Task: estimate the HSE03 result for a (10-10)-oriented surface of hexagonal close-packed Ba (15.0 Å slab) (remark: doubtful: it includes the strain energy of another functional's geometry).
Answer: surface energy 0.34 J/m2

Task: estimate the DFT-r2SCAN result for a (11-20)-oriented surface of ordered PbS$_{0.5}$Te$_{0.5}$ (R3m, rhombohedral) (8.5 Å slab).
Answer: surface energy 0.27 J/m2

Q: What does DFT-PBEsol give for a (11-20)-oriented surface of LiSrP (P-6m2, hexagonal) (4.2 Å slab)?
A: The surface energy is 0.65 J/m2.

Task: estimate the DFT-r2SCAN result for a (001)-oriented surface of K$_{2}$OsBr$_{6}$ (C2/m, monoclinic) (17.8 Å slab).
Answer: surface energy 0.08 J/m2